Calculated properties

## ytterbium cadmium sulfide (Yb2CdS4) (I4_1/amd), V_{Cd}⁰, supercell size: 28 atoms, reference: pure elements
r2SCAN+D4 results
remark: doubtful: it includes the strain energy of another functional's geometry
defect formation energy: 4.2 eV

## Na2GeHfSe4 (P2/m), neutral Ge-on-Hf antisite, 32-atom cell, from the pure elements
r²SCAN results
defect formation energy: 4.4 eV

## Zn2In3AlO8 (R-3m), neutral Al-on-Zn antisite, 28-atom cell, from the pure elements
HSE06 results
remark: doubtful: it includes the strain energy of another functional's geometry
defect formation energy: -1.3 eV

## cesium barium tin telluride (Cs2BaSn2Te4) (C2/m), V_{Cs}⁰, supercell size: 27 atoms, reference: pure elements
MACE-MPA-0 (machine-learned potential) results
defect formation energy: 1.9 eV

## VW3S4Se4 (P3m1), v_{Se}⁰ (site 3 of 4), supercell size: 36 atoms, reference: pure elements
LDA results
remark: doubtful: it includes the strain energy of another functional's geometry
defect formation energy: 3.0 eV

## MgZr2Pt2 intermetallic (P4/mbm), Pt_{Zr}⁰, supercell size: 30 atoms, reference: pure elements
OFR2 results
remark: doubtful: it includes the strain energy of another functional's geometry
defect formation energy: 1.4 eV

## SrIrRh2Ga4 intermetallic (R-3m), V_{Sr}⁰, supercell size: 32 atoms, reference: pure elements
PET-OMat-S (machine-learned potential) results
defect formation energy: 2.7 eV

## La2YPt4Ga3 intermetallic (C222), V_{Pt}⁰ (site 3 of 3), supercell size: 30 atoms, reference: pure elements
rev-vdW-DF2 results
remark: doubtful: it includes the strain energy of another functional's geometry
defect formation energy: 2.3 eV

## In2Al3BAs6 (Cm), neutral In vacancy (site 2 of 2), 36-atom cell, from the pure elements
PBEsol results
defect formation energy: 2.5 eV

## Ca6As3O2 (I4/mmm), Ca_{i}⁰, supercell size: 33 atoms, reference: pure elements
PBEsol results
defect formation energy: -1.4 eV

## Hf5Zn3 (P4/mmm), neutral Zn vacancy (8-fold site), 32-atom cell, Hf-rich
r²SCAN results
defect formation energy: 1.1 eV

## LiScRhSb (F-43m), neutral Sb vacancy, 64-atom cell, from the pure elements
PBEsol results
remark: doubtful
defect formation energy: 4.6 eV

## Sn4Ge3Si9 (Pm), V_{Ge}⁰ (next to 2 Ge, 1 Si and 1 Sn), supercell size: 32 atoms, reference: pure elements
PBEsol results
remark: doubtful
defect formation energy: 1.4 eV

## CaAgCu4 intermetallic (F-43m), Ag_{Ca}⁰, supercell size: 24 atoms, reference: pure elements
r2SCAN+SOC results
remark: doubtful: it includes the strain energy of another functional's geometry
defect formation energy: 1.1 eV

## Mo4SSe6Te (P3m1), Se_{i}⁰, supercell size: 48 atoms, reference: pure elements
HSE06+D3(BJ) results
remark: doubtful: it includes the strain energy of another functional's geometry
defect formation energy: 1.6 eV

## magnesium tin antimonide (MgSnSb) (P1), Mg_{Sn}⁰ (site 2 of 2), supercell size: 24 atoms, reference: pure elements
LDA results
remark: doubtful: it includes the strain energy of another functional's geometry
defect formation energy: 0.3 eV